Task: estimate the r2SCAN result for O vacancy in the vicinity of the a-InGaZn4O7/a-Al2O3 interface (0.7 Å into the amorphous Al2O3 from interface 1, total charge +2, reaction: H in the O vacancy + H on a nearby anion → the vacancy + H2) (remark: one path at one site in one model; not checked against measurements).
Answer: reverse energy barrier 0.64 eV